hybrid DFT (HSE06) predicts that Os replacing Hf (Os(Hf)) in monoclinic HfO₂ (P2₁/c) (charge 0, spin 1, about C1 symmetry, nucleus: Hf with 7 O at 2.04 to 2.29 Å, 3.35 Å from the atom with the most spin, mean of 2 alike) (remark: hardly checked against measurements for such a metal; the isotropic part lacks core polarization) has a ¹⁷⁷Hf HFC principal value A_ii (lowest in magnitude) of 7.57 MHz, a ¹⁷⁷Hf principal hyperfine coupling constant (middle by magnitude) of 7.87 MHz and a principal component of A(¹⁷⁷Hf) with the largest absolute value of 9.12 MHz.
PBEsol on rescaled r2SCAN geometries predicts that oxygen trapped by the vanadium vacancy in VC (Fm3̄m) (O neighboring 5 V, matrix C moved off the regular sites, counting the energy to form the vacancy, H₂O as O source and H₂ as by-product, removed V sent to its elemental reservoir) (remark: not checked against measurements; run without spin, though r2SCAN would give the crystal moments) has an energy of solution ΔE_sol (ZPE not included) of 3.51 eV and an E_sol incl. r2SCAN ZPE of 3.28 eV.
r2SCAN + T-matrix and Boltzmann transport gives P replacing O (P(O)) in cubic In₂O₃ (charge state +3, off-site P (interstitial–vacancy-like), free-carrier scattering neglected, defect concentration 1×10²⁰ cm⁻³) (remark: this method missed its lab check on dopants that give free carriers; the defect's scattering is probably a little low) an average inverse relaxation time for phonon-defect scattering at 0.5 THz (force-constant change ΔK only) of 0.38 ns⁻¹, an average inverse relaxation time for phonon-defect scattering at 1 THz (force-constant change ΔK only) of 7.8 ns⁻¹, an average inverse relaxation time for phonon-defect scattering at 1.5 THz (force-constant change ΔK only) of 77 ns⁻¹, an average inverse relaxation time for phonon-defect scattering at 2 THz (force-constant change ΔK only) of 220 ns⁻¹, an average inverse relaxation time for phonon-defect scattering at 3 THz (force-constant change ΔK only) of 180 ns⁻¹ and an average inverse relaxation time for phonon-defect scattering at 4 THz (force-constant change ΔK only) of 170 ns⁻¹.
G0W0@ωB97X-D3(BJ)//ωB97X-D3(BJ) gives gaseous Ge(hmds)(OH) (name: (bis(trimethylsilyl)amido)(hydroxo)germanium) a binding energy of occupied level 19, counted from the highest, with levels of like energy grouped of 17.5 eV.
harmonic transition-state theory on r2SCAN+rVV10//rev-vdW-DF2 gives the reaction BH3* → BH2* + H* on Ir(111) precovered with 2.5 Me-amd per nm² (1.61 nm² cell, Me-amd: N,N'-dimethylacetamidinate) (remark: the same calculation in rev-vdW-DF2 missed its lab check on clean surfaces' barriers; any barrier to entering the layer is left out; no saddle was found on the path; further bonds break past the saddle) a log10 of the reactive sticking coefficient at 300 °C, neglecting site blocking by the layer of 0.0.
r2SCAN+rVV10 predicts that the band of the bend of OH bonded to Hf and Si (one mode per cell) at the reacting site before the step O-HfCl3* + tBuOH → O-HfCl2(OtBu)* + HCl (earlier: HfCl4 binds at O-H and loses Cl as HCl) on α-cristobalite SiO₂(101) slab bearing 4.9 single silanols (≡Si-OH) per square nanometer of surface (supercell cross-section 1.6 nm²) (remark: such values missed their lab check in r2SCAN+rVV10) has a harm. freq. of 1131 cm⁻¹ and an ω_harm (D in place of H) of 870 cm⁻¹.
hybrid DFT (HSE06) predicts that the vacancy-Al pair (V(O)–Al(Si)) in HfSiO₄ (I4₁/amd) (charge 0, spin 1/2, about Cs symmetry, nucleus: O with 1 Al at 1.72 Å and 2 Hf at 2.11 to 2.13 Å, 1.72 Å from the atom with the most spin) has an isotropic ¹⁷O HFCC of -35.2 MHz, an A_dip(¹⁷O) (A∥ = A_iso + 2A_dip) of -8.23 MHz, a site spin magnetisation (Voronoi-cell integration) of 0.055 electrons, a spin-up minus spin-down s occupation in the atom's PAW sphere of 0.004 electrons and an integrated p spin density inside the atomic PAW sphere of 0.036 electrons.
DFT (r2SCAN) gives an interstitial C defect in the near-interface region of a SiO₂/4H-SiC(11̄00) stack (1.0 Å into the amorphous SiO2 from interface 2, bonded to 1 C + 1 O at charge +2, bonded to 1 C + 1 O + 1 Si at charge -2) (remark: one site in one model; one charge is only metastable; includes a wider rearrangement of the stack; the defect moves or rebonds away from this site; not converged with the cell's size; the same calculation in HSE06 missed its lab check) a +2/0 trap level above the valence band edge of 4H-SiC of -0.15 eV, a +1/0 trap level above the valence band edge of 4H-SiC of -0.31 eV and a 0/-1 trap level above the valence band edge of 4H-SiC of 3.47 eV.
DFT (r2SCAN) predicts that the vacancy-Mg pair (V(C)–Mg(Si)) in 4H-SiC (4H polytype, charge 0, Cs symmetry, local vibrational mode: the 3rd highest of 3, mostly of atoms other than the defect's Mg, in a phonon gap) (remark: its lab check passed, but had no case like this) has a ²⁴Mg → ²⁶Mg isotope shift of the harmonic frequency (defect Mg atom substituted) of -0.7 cm⁻¹ and a ¹²C→¹³C isotope shift of the harmonic frequency at a nearby C atom of -12.8 cm⁻¹.
DFT (r2SCAN) gives a Zn atom (bonded to 5 O; 3.92 Å from the defect) at an O vacancy holding two H (charge 0; as two H on metals; the missing O was bonded to 1 Ga and 3 Zn; nearest metals Ga at 1.6 Å, Zn at 2.1 Å, Zn at 2.2 Å, Zn at 3.0 Å and Zn at 3.5 Å) in non-crystalline Ga-Zn oxide of metal composition Ga:Zn = 1:5 (remark: such values missed their lab check; a learned potential made the glass; includes a lasting rearrangement of the glass) a ⁶⁷Zn quadrupolar coupling constant C_Q of -20.6 MHz and a quadrupole asymmetry parameter η of 0.50.
RPBE//r2SCAN+rVV10 gives the reaction Br(g) → Br(surface) on initially bare CoSi2(111), ending in a Si-Co-Si trilayer, after adsorbing 16.4 Br per nm² (1.10 nm² cell) (remark: not checked against measurements; a rebuilt layer, which a real surface needn't reach; r2SCAN+rVV10's magnetism here may be an artefact) an average reaction energy from zero to this coverage of -1.82 eV.
r2SCAN on HSE06 geometries gives the Si-Si pair (Si(Hf)–Si(Hf)) in HfZrO₄ (Pc) (polar orthorhombic phase, Hf and Zr in alternate (001) planes, charge -1, spin 1/2, about C1 symmetry, nucleus: Si with 4 O at 1.66 to 1.70 Å, part of the defect, 3.55 Å from the atom with the most spin) (remark: this charge is never the stable one) a site spin magnetisation (Voronoi-cell integration) of 0.001 electrons.
DFT (r2SCAN) gives La migration by the vacancy mechanism in Os (P63/mmc) (on Os's site, paired with a vacancy of Os) a Bader charge on La in the most stable configuration of 1.05 e, a m_La, lowest-energy state of 0 μ_B, a relaxation volume Ω_rel of the lowest-energy state of 6.0 Å^3 and a minimum La-Os distance in the ground state of 2.54 Å.
LAK on r2SCAN geometries predicts that an In atom (bonded to 6 O; 3.22 Å from the defect) at an O vacancy (charge 0; the missing O was bonded to 2 In and 1 Ga; nearest metals Ga at 1.7 Å, In at 1.9 Å, In at 2.4 Å, In at 3.0 Å and Ga at 3.1 Å) in amorphous In-Ga oxide (In:Ga = 2:1) (remark: such values missed their lab check, which had only other elements; a learned potential made the glass; the sign means little, as η is near 1) has a ¹¹⁵In NMR quadrupolar coupling parameter C_Q of -230 MHz.
PW6B95-D3(BJ)//ωB97X-D3(BJ) predicts that the pre-reaction complex of the gas-phase protolysis Hf(OH)₃Cl + H₂O → Hf(OH)₄ + HCl (spin singlet) (remark: not checked against measurements) has a H_rel (298 K, separated reactants as zero) of -52.2 kJ/mol.
PBE0-D3(BJ)/SMD//B3LYP-D4 with no outer waters predicts that the aqueous conversion of [Mn(C6H5O2)(H2O)4]⁺ (octahedral, sextet, ligand bound by 1 phenolic O and 1 phenolic OH, protonated at coordinated phenolic O) to [Mn(C6H5O2)(H2O)5]⁺ (octahedral, sextet, ligand bound by 1 phenolic O, protonated at phenolic O) (balanced by liquid water; ligand, in any protonation state: catecholate) (remark: not checked against measurements) has a ΔG°(25 °C) of 18.8 kJ/mol.
RPBE//rev-vdW-DF2 gives a layer of adsorbed dimethylacetamidinate ligands on the Al-terminated (101̄1) facet of Ni₂Al₃ (1.93 nm² cell, Me-amd: N,N'-dimethylacetamidinate) (remark: not checked against measurements) a Ē_f per adsorbate (θ = 0.5 nm⁻², zero of energy: CH₄(g), NH₃(g), H₂(g)) of 3.57 eV, a Ē_f per adsorbate (θ = 1.0 nm⁻², zero of energy: CH₄(g), NH₃(g), H₂(g)) of 3.60 eV, a Ē_f per adsorbate (θ = 1.6 nm⁻², zero of energy: CH₄(g), NH₃(g), H₂(g)) of 3.64 eV, a Ē_f per adsorbate (θ = 2.1 nm⁻², zero of energy: CH₄(g), NH₃(g), H₂(g)) of 3.68 eV, a Ē_f per adsorbate (θ = 2.6 nm⁻², zero of energy: CH₄(g), NH₃(g), H₂(g)) of 3.96 eV and a Ē_f per adsorbate (θ = 3.1 nm⁻², zero of energy: CH₄(g), NH₃(g), H₂(g)) of 4.19 eV.
LDA on r2SCAN+rVV10 geometries predicts that a free-standing (110) film of 8 cation layers cut from cubic (Fm-3m) ZrO2 (with 3 H2O taken up on each face per 36 Å² cell) (remark: not checked against measurements; the film left that phase as it relaxed, and what it became depends on the search) has a surface excess energy per unit area relative to the parent crystal and gaseous H₂O at 0 K, averaged over both sides of -0.811 J m⁻² and an E_rel w.r.t. monoclinic P21/c bulk and H₂O(g) at 0 K of -136.1 meV per cation.
rev-vdW-DF2//r2SCAN+rVV10 predicts that the etch step (*Si)3SiF + NF3(g) → (*Si)2SiF2 + *Si(NF2) (NF3 breaking the Si-Si back bond) on Si(111):F with one F per top Si (1.15 nm^2 surface supercell) (remark: not checked against measurements) has an adsorption energy before reaction (negative if bound) of -0.12 eV and a ΔE (separated reactants → product, best site) of -1.11 eV.
DFT (r2SCAN) predicts that Mn on the Al site at the coincidence interface between RuAl(110) and N-terminated TiN(111) (most compressed Al site, solute density 1/1.64 nm⁻², coincidence cell 13:21, twist 11.3°, ε(TiN) = 1.7%, -1.2%) (remark: not checked against measurements; an idealized interface, with no sites tried inside the TiN) has an energy change on moving the solute from a substitutional site in bulk RuAl to the segregation site of -0.06 eV.
DFT (r2SCAN) gives a Zn atom (bonded to 4 O; 3.24 Å from the defect) at an O vacancy with one H 4.0 Å away (charge -1; as H on metal; the missing O was bonded to 1 Ga and 2 Zn; the metals nearest to the vacant site are Zn at 1.4 Å, Zn at 1.7 Å, Ga at 2.1 Å, Ga at 3.1 Å and Zn at 3.2 Å) in non-crystalline Ga-Zn oxide of metal composition Ga:Zn = 1:2 (remark: not checked against measurements; a learned potential made the glass; metals trap two of the electrons, and in HSE06 such forms are almost never as stable as charge +1; without the cell's charged background, about 0.2 eV higher per unit of positive charge; with the core hole its sign may differ) an initial-state Zn 1s core-level shift (CLS) from the mean Zn binding energy in the defect-free film of 0.24 eV and a change in the atom's initial-state Zn 1s binding energy on introducing the defect of -0.05 eV.
PBEsol ΔSCF on r2SCAN+rVV10 geometries predicts that a B atom (bonded to 4 H and B; 1.8 Å above the adsorbate-free surface's top heavy atom) of intact adsorbed B2H6 on bare β-Si3N4(0001) (coverage 0.67 per nm²) (remark: its lab check passed, but had no case like this; the surface is metastable, as it has a lower form; at best metastable, as a reacted form is lower) has a B 1s core-level binding energy (CLBE, from the surface's pre-adsorption vacuum level, aligned to one measured peak) of 196.96 eV.
DFT (PBEsol) gives diffusion of the interstitial F along the coincidence interface of Si-terminated NiSi2(111) with Ti-terminated TiN(111) (surface cell ratio 7:12, misorientation 10.9°, ε1 = -2.8% and ε2 = -2.8% in TiN) (remark: the same calculation in r2SCAN missed its lab check; an idealized interface) a segregation energy referenced to the identical defect in bulk NiSi₂ (negative values favor segregation) of -2.09 eV.
LC-ωPBE-D3(BJ)/SMD//B3LYP-D4 gives the aqueous cleavage of the In-O bond of In(OH)2(H2O)-OZn(OH)(H2O)2 (a cluster model of an oxide of In, Ga, Zn or Sn, such as IGZO or ITO) by HF with H3O⁺ (3 additional H2O treated explicitly, pre-associated etchant at 1 mol dm⁻³, initial addition of the new group to the metal as an alternative to the lowest route found) (remark: this method missed its lab check; the metal has fewer neighbors than in many solids, so may react far more easily than its film; the metal may hold too few waters; ωB97M-V's barriers on metals are below measured ones; forms with a further bridge, which can be much lower, were left out) an activation free energy at 25 °C (largest rise from the reactants or any earlier minimum) of 41.7 kJ/mol.